* Hf8NiGe3 (P422): PBEsol Hf<sub>2</sub>Ge–Hf<sub>2</sub>Ni mixing energy (I4/mcm endmembers as reference) 35.78 meV atom⁻¹
* Hf<sub>8</sub>Ni<sub>3</sub>Ge (P422): PBEsol Hf<sub>2</sub>Ge–Hf<sub>2</sub>Ni mixing energy (I4/mcm endmembers as reference) 35.53 meV atom⁻¹